Simulation summary

Task: estimate the LAK on r2SCAN geometries result for an O atom (neighbours Ga at 1.87 Å (which has 4 O), Ga at 1.88 Å (3 O), In at 2.12 Å (5 O); 3.14 Å from the defect) at an O vacancy holding one H (charge 0; as H on metal; the missing O was bonded to 1 Ga and 2 Zn; nearest metals Ga at 1.8 Å, Zn at 1.9 Å, Zn at 2.1 Å, Zn at 2.8 Å and Zn at 3.8 Å) in amorphous InGaZnO4 with a low mass density of 5.24 g cm⁻³ (remark: a learned potential made the glass; it may ionize in a larger cell; this form is never the stable one in HSE06).
Answer: Ns↑ − Ns↓ in the atom's PAW sphere 0.005 electrons and spin-up minus spin-down p occupancy of the atom's PAW sphere 0.025 electrons